We ran r2SCAN+U on CsFeO2 (space group P212121) and found that its energy of formation is -1.78 eV/atom.
We ran DFT (PBE) on Mn₃Ta₃B₂C (space group P6̄2m, hexagonal) and found that its net moment is 0.00 μB/atom.
We ran hybrid DFT (HSE06) on CuMnF4 (space group C2/m) and found that its calculated least direct gap is 3.18 eV and its density is 4.29 g/cm³.
We ran DFT (r2SCAN) on AlPtIrUSi (space group P4/nmm, tetragonal) and found that its largest atomic moment is 2.31 μB, its magnetisation is 0.00 T, its size of the spin polarisation at Fermi level is 0.0 % and its lead of parallel spins over the best other order is -36.1 meV per magnetic atom.
When MnSbO₂Cl (space group P2₁/c, monoclinic) is calculated with DFT (r2SCAN), the energy of formation is -1.59 eV/atom.
We ran DFT (r2SCAN) on CrNaOF₂ (space group C2/c, monoclinic) and found that its calculated band gap is 1.16 eV.
When InScTe₂ (space group P3̄m1, trigonal) is calculated with r2SCAN+rVV10, the energy of formation is -0.96 eV/atom.
When orthorhombic GeS (space group Pnma) is calculated with rev-vdW-DF2, the density is 4.23 g/cm³ and the energy above competing phases is 10 meV/atom. Experiment gives GeS (Pnma) a density of 4.24 g/cm³ (orthorhombic, single crystal, calculated from X-ray cell).
We ran DFT (r2SCAN) on CoRbO₂ (space group Cmce, orthorhombic) and found that its volume is 17.1 Å³/atom.
When Na3Al2F9 (space group R-3m) is calculated with DFT (r2SCAN), the density is 3.15 g/cm³, the energy above competing phases is 68 meV/atom and the cohesive energy is 4.78 eV/atom.
When CoMn2O6 (space group P42/mnm) is calculated with DFT (r2SCAN), the energy of formation is -1.69 eV/atom.
We ran r2SCAN+rVV10 on wurtz-kesterite ZnLi₂GeSe₄ and found that its net moment is 0.00 μB/atom.